DFT results

TaMoS2Se2 (Pmc21), two-dimensional crystal, 4 layers thick | rVV10 | density of states within about 0.2 eV of the Fermi energy 0.562 states/eV per atom
NbSnS4 (C2/m), sheet, 1 layer | rev-vdW-DF2 | density of states within about 0.2 eV of the Fermi energy 0.467 states/eV per atom
BaCaPt (P4/nmm) | r2SCAN+rVV10 (remark: doubtful) | density of states within about 0.2 eV of the Fermi energy 0.471 states/eV per atom
Ba2O(100) (P4/nmm), film thickness 12.6 Å | MS-PBEl | density of states within about 0.2 eV of the Fermi energy 0.853 states/eV per atom
MnNiSTe (R3m), sheet, 3 layers | rVV10 | density of states within about 0.2 eV of the Fermi energy 0.560 states/eV per atom | electron spin polarization in an energy window around EF 36.38 % | maximum spin magnetic moment on a single atom 3.550 μB
Mg3Ir2Ag, film with its surfaces parallel to the (110) planes, ~11 Å thick, indexed on the ordered crystal's axes, outermost Ag replaced by Pd | BEEF-vdW | density of states within about 0.2 eV of the Fermi energy 0.470 states/eV per atom
Ba3LaO4(010) (C2/m), film thickness 9.4 Å | DFT-r2SCAN | density of states within about 0.2 eV of the Fermi energy 0.341 states/eV per atom
TaW2S3Se3 (Cm) | r2SCAN+D3(BJ) | density of states within about 0.2 eV of the Fermi energy 0.303 states/eV per atom
MgSc3Au2(101) (P4/mmm), film thickness 13.0 Å | DFT-HSE06 | density of states within about 0.2 eV of the Fermi energy 0.676 states/eV per atom
TiCoSi(010) (P21/m), film thickness 3.6 Å | DFT-r2SCAN (remark: doubtful) | density of states within about 0.2 eV of the Fermi energy 0.617 states/eV per atom | electron spin polarization in an energy window around EF 3.60 % | maximum spin magnetic moment on a single atom 0.773 μB
FeNiB2(010) (P21/m), film thickness 4.5 Å | DFT-r2SCAN | density of states within about 0.2 eV of the Fermi energy 0.432 states/eV per atom | electron spin polarization in an energy window around EF 10.73 % | maximum spin magnetic moment on a single atom 2.170 μB
Sc5SnTe5(100) (C2/m), film thickness 6.1 Å | DFT-HSE06 | density of states within about 0.2 eV of the Fermi energy 0.286 states/eV per atom
Ru2RhAl3(10-10) (P-3m1), film thickness 18.2 Å | WC | density of states within about 0.2 eV of the Fermi energy 0.609 states/eV per atom
AuAg3 (C2/m) | DFT-HSE06 | density of states within about 0.2 eV of the Fermi energy 0.205 states/eV per atom | mean magnitude of the group velocity on the Fermi surface 14.51 10⁵ m/s
MgSc2Ni(110) (P4/mmm), film thickness 9.0 Å | DFT-PBEsol | density of states within about 0.2 eV of the Fermi energy 0.951 states/eV per atom
TiMo2, film with its surfaces parallel to the (110) planes, ≈11 Å thick, Ti → Al substitution at the outermost Ti sites | HSE12s+SOC | density of states within about 0.2 eV of the Fermi energy 0.717 states/eV per atom